Calculated properties

Within rev-vdW-DF2, the reaction Co(tmeda)* → Co(CH3N(CH2)CH2CH2N(CH3)CH3)* + H* on Al/Co-terminated CoAl(110) (tmeda: tetramethylethylenediamine) (remark: this method puts whole depositions too far uphill) is found to have a reaction energy for separately adsorbed reactants and products of -0.01 eV.

Within r2SCAN+rVV10//rev-vdW-DF2, the reaction Ti(N(CH3)2)2Cl2* + H* → Ti(N(CH3)2)2Cl* + HCl* on Si-terminated C54-TiSi2(111) (remark: this method puts whole depositions too far uphill) is found to have a reaction energy for separately adsorbed reactants and products of 1.69 eV.

Within rev-vdW-DF2//r2SCAN+rVV10, the reaction CoCp(CO)2 → Co(CO)2* + C5H5* (CoCp(CO)2 = dicarbonyl(cyclopentadienyl)cobalt) on bare TiN(100) surface (1.16 nm² cell) (remark: not checked against measurements) is found to have an energy change of reaction from isolated reactants to adsorbed products of -0.72 eV.

the dissociation of adsorbed CH3CHNCH3 into adsorbed CH3CNCH3 and H on the Al/Sc-terminated Al3Sc(111) surface was studied in RPBE//rev-vdW-DF2 (remark: not checked against measurements), where its reaction energy for separately adsorbed reactants and products equals -0.03 eV.

the reaction Ru(CH2CHCHCH2)(PhEt)* + O* → Ru(CH2CHCHCH)(PhEt)* + OH* on Ru(10-15) (PhEt: ethylbenzene) was studied in optB88-vdW//rev-vdW-DF2 (remark: this method puts whole depositions too far uphill), where its reaction energy for separately adsorbed reactants and products equals -1.07 eV.

Within optB88-vdW//r2SCAN+rVV10, the reaction WF6 → WF5* + F* at a full inhibitor layer of acetylacetone (enol) (bound by Hacac + NH2* → C5H7O2* + NH3; 3.4 per nm²), less one molecule per cell, on amorphous Si3N4 with 4.3 NH2 and 4.3 NH per nm² (1.16 nm² cell) (remark: not checked against measurements; a product has no bond to the surface, and might desorb; a surface atom is drawn up, over an unknown barrier; its edge-sharing tetrahedra may be unusually reactive; one patch of a glass that a learned potential made; the slab has a lower form) is found to have an energy change of reaction from isolated reactants to adsorbed products of -1.31 eV.

Within optB88-vdW//rev-vdW-DF2, the reaction RuCl(CO)3* → RuCl(CO)2* + CO* on Ru/Si-terminated CsCl-type RuSi(110) (remark: this method puts whole depositions too far uphill) is found to have a reaction energy for separately adsorbed reactants and products of -0.43 eV.

SiF4* → SiF3* + F* on the Si-terminated CoSi2(111) surface was studied in rev-vdW-DF2 (remark: not checked against measurements), where its reaction energy for separately adsorbed reactants and products equals -0.46 eV.

Within r2SCAN+rVV10//rev-vdW-DF2, the reaction MoF* + H* → Mo* + HF* on Mo(110) (remark: this method puts whole depositions too far uphill) is found to have a reaction energy for separately adsorbed reactants and products of 2.00 eV.

Within RPBE//rev-vdW-DF2, the reaction SiH2CH3* → SiHCH3* + H* on Si-terminated Mo3Si(110) (remark: not checked against measurements) is found to have a reaction energy for separately adsorbed reactants and products of 0.15 eV.

The etch step (*Ge)GeCl3 → *GeCl + GeCl2(g) (GeCl2 leaving; once the site has reacted with 2 Cl2) on Ge(100)-(2×1), with one Cl on each dimer atom (1.28 nm² cell) was studied in HSE06-D3(BJ)//r2SCAN+rVV10 (remark: r2SCAN+rVV10 missed its lab check on desorption; includes the strain of a crowded layer), where its energy of reaction with the products at infinite separation equals 0.36 eV and its energy to desorb the gaseous product equals 0.44 eV.

CNH* → CN* + H* on the Si-terminated (10-11) surface of hexagonal MoSi2 was studied in rev-vdW-DF2 (remark: not checked against measurements; the surface itself rearranges), where its reaction energy for separately adsorbed reactants and products equals -0.02 eV.

Within optB88-vdW//rev-vdW-DF2, the reaction W((CH3)3CN)(N(CH3)2)2* → W((CH3)3CN)(N(CH3)2)* + N(CH3)2* on W(110) (remark: this method puts whole depositions too far uphill) is found to have a reaction energy for separately adsorbed reactants and products of -0.50 eV.

the reaction CH3CHCH* → CH2CHCH* + H* on Si-terminated NiSi2(111) was studied in optB88-vdW//rev-vdW-DF2 (remark: not checked against measurements), where its reaction energy for separately adsorbed reactants and products equals 0.08 eV.

The reaction OH* + Hacac → acac* + H2O (Hacac = acetylacetone (enol)) on amorphous Ta2O5 with 4.7 OH/nm² (1.27 nm² cell) was studied in r2SCAN+rVV10 (remark: not checked against measurements; one patch of a glass that a learned potential made; the slab has a lower form), where its energy change of reaction from isolated reactants to adsorbed products equals -1.11 eV, its E(separated products) − E(separated reactants) equals -0.85 eV and its ΔE_des (gaseous product) equals 0.25 eV.

The reaction O-H* + Mo(PhEt)2 → O-Mo(PhEt)(PhEt·H)* (Mo(PhEt)2 = bis(ethylbenzene)molybdenum) at a full inhibitor layer of ethanol (bound by EtOH + OH* → C2H5O* + H2O; 5.4 per nm²), less one molecule per cell, on amorphous Al2O3 with 7.2 OH/nm² (1.11 nm² cell) was studied in r2SCAN+rVV10 (remark: not checked against measurements; a spectator ligand has slipped on or left its metal; one patch of a glass that a learned potential made; the slab has a lower form), where its energy change of reaction from isolated reactants to adsorbed products equals 1.26 eV.